Computed values

Crystal	Space group	System	Functional	Remark	Isotropic hyperfine coupling constant of ⁵⁹Co [MHz]	Axial hyperfine interaction constant b for Co-59 (A∥ = a + 2b) [MHz]
baddeleyite (ZrO2)	-	cobalt substitutional on zirconium, charge -2, spin 3/2, about C1 symmetry, nucleus: Co with 6 O at 2.06 to 2.32 Å, part of the defect and with the most spin	r²SCAN on HSE06 geometries	transition-metal guests' couplings missed their lab check; the orbital term is left out, and may be large; in a test radical the isotropic part was over 25% off the all-electron value	-153	14.5
wurtzite GaN	P63mc	Co on Ga's site, charge +1, spin 5/2, about C3v symmetry, nucleus: Co with 4 N at 1.90 to 1.91 Å, part of the defect and with the most spin	DFT-HSE06	transition-metal guests' couplings missed their lab check; the orbital term is left out, and may be large	-142	0.91
cubic diamond (C)	-	substitutional cobalt, charge 0, spin 1/2, about C2v symmetry, nucleus: Co with 4 C at 1.73 to 1.75 Å, part of the defect and with the most spin	r²SCAN on HSE06 geometries	transition-metal guests' couplings missed their lab check; the orbital term is left out, and may be large; in a test radical the isotropic part was over 25% off the all-electron value	-23.3	-122